Calculated properties

DFT-PBEsol predicts that Ag1 Au2 Ga1 in I4/mmm (constrained to the Pt2AgGa lattice) has a density of electronic states g(E) within roughly 0.2 eV on either side of the Fermi level of 0.311 states/eV per atom. MS2 gives Cu1 Sn1 Ti1 in P63mc a density of electronic states g(E) within roughly 0.2 eV on either side of the Fermi level of 0.523 states/eV per atom.